Calculated properties

Task: estimate the BEEF-vdW result for HfZrIr6B (hafnium zirconium iridium boride) (F-43m, no. 216).
Answer: average DOS within approximately ±0.2 eV of the Fermi level 0.403 states/eV per atom

Task: estimate the r²SCAN result for Ru2Sb3 (ruthenium antimonide) (R-3c, no. 167).
Answer: average DOS within approximately ±0.2 eV of the Fermi level 0.627 states/eV per atom

Q: What does r²SCAN give for the Pd-Ni compound PdNi5 (C2/m, no. 12) (on the lattice of FeNi5)?
A: The average DOS within approximately ±0.2 eV of the Fermi level is 1.206 states/eV per atom, the spin polarization ratio near the Fermi energy is -77.87 % and the maximum site-projected spin moment is 0.744 Bohr magnetons.

Q: What does HSE12s give for CrB-type scandium monosilicide (+2% biaxial strain in the (100) plane)?
A: The average DOS within approximately ±0.2 eV of the Fermi level is 0.416 states/eV per atom and the avg. Fermi velocity v_F is 5.734 10⁵ m/s.

Q: What does GGA-PBEsol give for Ti2W7 (P-3m1) (+2.4% uniaxial strain along [1-100])?
A: The average DOS within approximately ±0.2 eV of the Fermi level is 0.689 states/eV per atom, the strain energy per atom is 5.903 meV per atom and the uniaxial stress (tension positive) is 5.183 GPa.

Task: estimate the SCAN+rVV10 result for the Ti-Co-Cu compound Ti3Co2Cu (P-3m1, no. 164).
Answer: average DOS within approximately ±0.2 eV of the Fermi level 0.565 states/eV per atom, spin polarization ratio near the Fermi energy 22.72 % and maximum site-projected spin moment 1.522 Bohr magnetons

Q: What does GGA-PBEsol give for Ca2 Cd3 La1 Pd1 Pt2 (Amm2, no. 38)?
A: The average DOS within approximately ±0.2 eV of the Fermi level is 0.491 states/eV per atom.

Task: estimate the LAK result for the La-Rh-Pt-Sn compound La2RhPt3Sn4 (P-4m2, no. 115) (at 2 GPa).
Answer: average DOS within approximately ±0.2 eV of the Fermi level 0.544 states/eV per atom

Task: estimate the HSE result for the Ti-Au-In compound Ti3Au2In (P4/mmm, no. 123) (at 16 GPa).
Answer: average DOS within approximately ±0.2 eV of the Fermi level 0.441 states/eV per atom and spin polarization ratio near the Fermi energy 14.02 %

Q: What does rev-vdW-DF2 give for the W-Pd compound WPd (P4/nmm, no. 129)?
A: The average DOS within approximately ±0.2 eV of the Fermi level is 1.086 states/eV per atom and the avg. Fermi velocity v_F is 2.716 10⁵ m/s.

Task: estimate the v2-sregTM result for C1 Hf3 N2 Zr1 (R3m, no. 160) (remark: doubtful: the cell's symmetry or starting geometry may have kept it from a lower structure).
Answer: average DOS within approximately ±0.2 eV of the Fermi level 0.547 states/eV per atom

Task: estimate the TM result for Al1 In2 N2 P1 (P3m1, no. 156) (+3.38% shear strain between [11-20] and [1-100]).
Answer: average DOS within approximately ±0.2 eV of the Fermi level 0.108 states/eV per atom